{"compound": "Sm₃Ru", "space_group": "Pnma", "method": "DFT-r2SCAN", "elastic constant (C11) [GPa]": 90.8, "elastic constant (C12) [GPa]": 43.6, "elastic constant (C13) [GPa]": 44.5, "elastic constant (C22) [GPa]": 74.6, "elastic constant (C23) [GPa]": 37.6, "elastic constant (C33) [GPa]": 74.8}
{"compound": "CdSnBi₂", "space_group": "I-42d", "method": "r2SCAN+rVV10", "permittivity at 633 nm (ε1)": 9.5, "permittivity at 633 nm (ε2)": 11}
{"compound": "Cr₂VS₄", "space_group": "C2/m", "method": "DFT-r2SCAN", "electron density of states mass [m_e]": 4.0, "effective density of conduction states at 300 K [per cm³]": 2e+20, "distance to the next conduction band of its spin [eV]": 0.11, "hole mass [m_e]": 1.2, "hole density of states mass [m_e]": 1.1, "effective density of valence states at 300 K [per cm³]": 3e+19}
{"compound": "TiFeRhIn", "space_group": "F-43m", "method": "DFT-r2SCAN", "states at the Fermi level per eV per atom of its element (Ti 3d)": 0.45, "states at the Fermi level per eV per atom of its element (Fe 3d)": 1.33, "states at the Fermi level per eV per atom of its element (Rh 4d)": 0.35, "states at the Fermi level per eV per atom of its element (In 5s)": 0.018, "states at the Fermi level per eV per atom of its element (In 5p)": 0.15}